Task: estimate the DFT-PBE result for Si5GeN8 (#6).
Answer: hole conductivity effective mass (directional harmonic mean) 1.101 m_0

Task: estimate the MS2 result for GaCuCl4 (#65) (under 8 GPa pressure) (remark: doubtful).
Answer: hole conductivity effective mass (directional harmonic mean) 2.107 m_0

Task: estimate the DFT (LDA) result for cubic perovskite CsGeBr3.
Answer: hole conductivity effective mass (directional harmonic mean) 0.030 m_0

Q: What does PBE+D3(BJ) give for Ga2SeS (P3m1) (-1.5% biaxial strain in the (0001) plane)?
A: The hole conductivity effective mass (directional harmonic mean) is 0.339 m_0, the strain energy is 4.336 meV per atom and the half-trace of the in-plane stress tensor (compression negative) is -1.914 GPa.